Calculated properties

Q: What does r2SCAN give for Sc₂AlB₆ in P6/mmm?
A: The mean Bader charge (Sc) is 1.56 e, the mean Bader charge (Al) is 2.26 e and the mean Bader charge (B) is -0.90 e.

Q: What does r2SCAN+rVV10 give for C9H9N3O2S2 in P-1?
A: The mean Bader charge (C) is 0.14 e, the mean Bader charge (H) is 0.12 e, the mean Bader charge (O) is -1.38 e, the mean Bader charge (N) is -1.05 e and the mean Bader charge (S) is 1.77 e.